First-principles data

When a 2D sheet of VMn3Te8 (space group #166) (1 layer) is calculated with hybrid DFT (HSE06) (remark: doubtful: it includes the strain energy of another functional's geometry), the enthalpy of formation is -0.37 eV/atom.

When Br substituting for Te (site 6 of 6) in Cd3HgZn2Te6 (space group P1) (1 in 18) is calculated with r²SCAN+SOC, the calculated maximum bandgap in the neighbourhood of the Fermi energy is 0.709 eV and the calculated gap between the highest occupied and lowest unoccupied levels is 0.000 eV.

We ran DFT-PBEsol on the Mg3MoN3(001) surface (space group #63) (4.4 Å film) and found that its IP is 3.01 eV.

We ran hybrid DFT (HSE06) on the MgCN2(110) surface (space group #122) (12.6 Å film) (remark: doubtful: the cells may differ in a second way, such as a distortion that only some of them made, so their differences needn't come from the stated change) and found that its E_vac − E_CBM is 1.83 eV.

We ran DFT (r2SCAN) on the (11-20) surface of Sc2GeTe (space group P63/mmc) (4.0 Å film) and found that its mean nearest-neighbour distance is 2.679 Å, its slab thickness between the outermost nuclei is 2.969 Å and its shortest interatomic distance is 2.601 Å.

We ran hybrid DFT (HSE06) on the Ga_Cd defect in KCdCl3 (space group #74) (1 in 6) and found that its calculated maximum bandgap in the neighbourhood of the Fermi energy is 2.648 eV and its calculated gap between the highest occupied and lowest unoccupied levels is 0.000 eV.

When the neutral Cu_Nb defect in NbPd6Cu (space group #123) (32-atom cell) is calculated with DFT (r2SCAN), the DOS near EF (about ±0.4 eV) is 0.838 states/eV per atom.

When GaNbO4 (space group #30) is calculated with WC, the hole eff. mass (directional harmonic avg.) is 2.286 m₀.

When the HfCo6Ga5(010) surface (space group #65) (12.2 Å film) is calculated with HISS, the calculated energy gap is 0.00 eV.

When the neutral C_i defect in ZrIr2Cu (space group #123) (32-atom cell) is calculated with DFT (r2SCAN), the maximum atomic displacement in the host lattice is 0.145 Å.

We ran hybrid DFT (HSE06) on the neutral V_Pt defect (site 4 of 4) in Y2Pt9Ag (space group #123) (24-atom cell, from the pure elements) (remark: doubtful: it includes the strain energy of another functional's geometry) and found that its ΔEf is 1.18 eV.

When the MgAg2TeSe4(110) surface (space group #74) (5.6 Å film) is calculated with BLYP (remark: doubtful: it includes the strain energy of another functional's geometry), the surface energy σ is 0.02 J m⁻².

When the Cd_V defect in VTaO4 (space group #119) (1 in 5) is calculated with DFT-PBEsol, the DOS near EF (about ±0.4 eV) is 0.365 states/eV per atom, the near-EF spin polarization is 90.50 %, the total magnetization of the cell is 6.838 μ_B and the largest atomic spin magnetic moment is 1.356 μ_B.

When the (110) surface of CoCu2 (space group P2/m) (8.5 Å film) is calculated with DFT (r2SCAN), the mean nearest-neighbour distance is 2.421 Å, the slab thickness between the outermost nuclei is 7.777 Å and the shortest interatomic distance is 2.329 Å.

When NbMo (space group #129) is calculated with r²SCAN+SOC, the calculated energy gap is 0.00 eV.

When rhombohedral perovskite LaCuO3 is calculated with WC, the DOS near EF (about ±0.4 eV) is 0.272 states/eV per atom.

When the neutral V_Cu defect (site 3 of 3) in TiCu7Al5 (space group #5) (26-atom cell) is calculated with DFT (r2SCAN), the average outward displacement of the defect's nearest neighbors is -0.053 Å and the maximum atomic displacement in the host lattice is 0.095 Å.

When Si substituting for Pt in A15 Mo3Pt (space group Pm-3n) (1 in 8) is calculated with DFT-PBEsol, the DOS near EF (about ±0.4 eV) is 0.902 states/eV per atom.

We ran DFT-PBEsol on the (010) surface of alpha-Li2IrO3 (space group C2/m) (8.4 Å film) and found that its IP is 5.25 eV.

When the Po(311) surface (space group #221) (7.0 Å film) is calculated with optPBE-vdW, the calculated energy gap is 0.00 eV. Experimentally, bulk Po (Pm-3m) has a band gap of 0 eV (metallic, no gap).

When the Sb_Te defect in MgZn3Se3Te (space group #156) (1 in 4) is calculated with HSEsol (remark: doubtful), the calculated maximum bandgap in the neighbourhood of the Fermi energy is 0.782 eV, the total magnetization of the cell is 0.000 μ_B and the largest atomic spin magnetic moment is 0.000 μ_B.

We ran rVV10 on HfZr2PdNiCuAl3 (space group #6) (remark: doubtful: it includes the strain energy of another functional's geometry) and found that its mixing enthalpy with respect to P-6 Zr3PdNiCuAl3 and P-6 Hf3PdNiCuAl3 is -0.649 meV per atom.

When the (100) surface of PbO2 (space group Pnma) (16.3 Å film) is calculated with hybrid DFT (HSE06) (remark: doubtful: this k-mesh is coarse for a metal), the E_vac − E_CBM is 7.25 eV.

We ran DFT (r2SCAN) on S substituting for O (4-fold site) in BaO2F (space group R3m) (1 in 16) and found that its unit-cell parameter a is 4.785 Å, its cell parameter along the c axis is 9.625 Å, its avg. dopant–NN distance is 1.522 Å and its atomic volume change ΔΩ/Ω0 is 2.508 %.

When a film, in (101) orientation, of TaIr (about 11 Å thick ({210} on the underlying cubic axes)) is calculated with DFT-PBEsol, the DOS near EF (about ±0.2 eV) is 0.887 states/eV per atom.

We ran hybrid DFT (HSE06) on the Co2Ni3Al2(100) surface (space group #12) (11.2 Å film) and found that its calculated energy gap is 0.00 eV.

When the Lu_In defect (site 1 of 2) in cubic In2O3 (1 in 16) is calculated with DFT-PBEsol, the substitution energy E_sub is -4.56 eV.

We ran hybrid DFT (HSE06) on a film, in (100) orientation, of Rh4Ni5 (about 8 Å thick ({110} on the underlying cubic axes), with Pt for the outermost Ni) and found that its calculated energy gap is 0.00 eV.

When the CaSnS2(101) surface (space group #129) (7.6 Å film) is calculated with HLE17, the E_vac − E_CBM is 4.39 eV.

When the Re_Nb defect (6-fold site) in hexagonal perovskite Ba5Nb4O15 (1 in 4) is calculated with DFT (r2SCAN) (remark: doubtful), the substitution energy E_sub is 4.99 eV.

When the (100) surface of UAsTe (space group P4/nmm) (4.1 Å film) is calculated with SCAN+rVV10, the largest atomic spin magnetic moment is 1.557 μ_B.

We ran r²SCAN+SOC on Sc substituting for Ta (next to 7 Mo and 1 W) in Ta6WMo5 (space group Immm) (16.7% Sc) and found that its DOS near EF (about ±0.4 eV) is 0.945 states/eV per atom.